{"formula": "tetradymite-type Bi2Te2Se", "xc": "DFT-HSE06", "calculated min. direct gap [eV]": 0.76, "lab value": "band gap 0.29 eV (maximum of Bi2Te3-Bi2Se3 alloy series, near this composition)"}
{"formula": "Cu2BeGeTe4", "sg": "I-42m, #121", "xc": "DFT-HSE06", "calculated min. direct gap [eV]": 0.42, "ρ_calc [g/cm³]": 5.80, "E_hull (compound itself excluded from the hull) [meV atom⁻¹]": 28}
{"formula": "V3SeCl7", "sg": "P3m1, #156", "xc": "DFT-r2SCAN", "volume per atom [Å³ per atom]": 23.4}
{"formula": "TaNb8", "sg": "I4/mmm, #139", "case": "(110) slab", "xc": "DFT-r2SCAN", "vacuum work function [eV]": 4.58}
{"formula": "Ag2BeSiS4", "sg": "I-4", "xc": "DD-r2SCANH with spin-orbit coupling", "DD-r²SCANH Eg(min. direct) − Eg(fundamental) [eV]": 0.15}
{"formula": "InAsSe3", "sg": "Cmc21, #36", "xc": "HSE06+D3", "calculated energy band gap [eV]": 1.15}
{"formula": "CaC2-type barium peroxide", "case": "(001) slab, against: CdTe", "xc": "r2SCAN+rVV10", "semilocal ionization energy [eV]": 4.67, "semilocal EA [eV]": 2.02}
{"formula": "NiGa2O4", "sg": "Imma", "case": "neutral O vacancy", "xc": "r2SCAN+U", "change in total cell magnetization due to one vacancy [μB]": 0.00}